DFT results

TiSi5N8 (I-4) by r²SCAN -> volume 10.1 Å³/atom
LiMg2Ga (P6_3/mmc) by r²SCAN -> width of the hyperbolic range of photon energy 0.00 eV, chroma C* 2, lightness L* 85, redness a* 2, yellowness b* -1, least plasma energy over polarisations 3.66 eV
LaTh4Ni2 (Cmmm), nonmagnetic calculation by r²SCAN -> volume 26.8 Å³/atom
CaMgSi2P4 (I-4) by r²SCAN+rVV10 -> density 2.42 g/cm³, energy above competing phases 65 meV/atom, cohesive energy 4.09 eV/atom